decomposition of surface-bound MoOCl₄ to surface-bound MoOCl₃ and Cl on Mo(110) already carrying 5.3 Cl adatoms per nm², slab area 1.12 × 10⁻¹⁴ cm² per cell; rev-vdW-DF2 (remark: the layer rearranges into a higher form than its reference, and a lower one may exist); dTS(Mo-Cl), breaking bond 3.14 Å; abs(ν_imag) at the TS, rigid slab 46 cm^-1; q_ads(TS), net Bader charge -2.15 e; ZPE difference between transition state and initial state -0.01 eV